Calculated properties

ZrPt$_2$S$_3$Te$_3$ (P3m1) (on the lattice of Hf2ZrS3Te3) was studied in rev-vdW-DF2, where its electronic density of states near the Fermi level (within about 0.2 eV) equals 0.420 states/eV per atom. Within r²SCAN, ordered Pt$_3$Al$_{0.5}$In$_{0.5}$ (I4/mmm) is found to have a volume of 15 Å³/atom. Within HSE06+D3, C$_{10}$H$_{15}$N$_3$S$_8$ (P1) is found to have a ρ$_{calc}$ of 1.542 g/cc, an average nearest-neighbor distance of 1.244 angstrom, a unit-cell parameter a of 6.031 angstrom, a lattice parameter b of 8.695 angstrom, a c of 9.574 angstrom and an average first-shell bond length around the S site of 1.548 angstrom. Co$_7$Nb$_6$ mu phase (+2% uniaxial strain along [0001]) was studied in PET-OMat-S (machine-learned potential), where its strain-induced change in total energy equals 4.393 meV/atom and its axial stress under uniaxial loading (tensile positive) equals 5.044 GPa. the V-Ir-Ga compound VIr$_3$Ga$_2$ (P4/mmm) (at 5 GPa) was studied in r²SCAN (remark: doubtful), where its elastic stiffness constant C$_{11}$ equals 499.0 GPa. the Sr-Pd-Cu compound SrPd$_3$Cu$_2$ (P6/mmm) was studied in PBEsol (remark: doubtful: two programs disagree under PBEsol), where its refractive index n (λ = 193 nm) equals 1.035. Within PBEsol+SOC, nickel silver copper oxide (NiAg$_2$CuO$_4$) (P2/m) is found to have an electronic density of states near the Fermi level (within about 0.2 eV) of 0.598 states/eV per atom, a maximum spin magnetic moment on a single atom of 0.632 μ_B and a magnitude of the largest atomic orbital magnetic moment of 0.052 μ_B. Within DD-RSH-CAM, C$_{20}$H$_{14}$S$_2$ (P2$_1$/c) (at 4 GPa) is found to have a computed energy gap of 2.0 eV. Within PBEsol+SOC, neptunium monophosphide (NpP) (Fm$\bar{3}$m) is found to have a magnetization M of 1.5 Bohr magnetons per atom. Within r2SCAN+SOC, hafnium iron antimonide (HfFeSb) (P6$_3$mc) is found to have a magnetization M of 0.4 Bohr magnetons per atom. 4Hb-tantalum diselenide (P6$_3$/mmc) (+1.2% biaxial strain in the (10-10) plane) was studied in r2SCAN+D3(BJ), where its electronic density of states near the Fermi level (within about 0.4 eV) equals 0.537 states/eV per atom, its strain-induced change in total energy equals 1.923 meV/atom and its ⟨σ$_∥$⟩ (tension positive) equals 1.218 GPa. the Sr-Cu-Sn compound SrCuSn (P6$_3$/mmc) was studied in HISS+SOC, where its electronic density of states near the Fermi level (within about 0.2 eV) equals 0.506 states/eV per atom.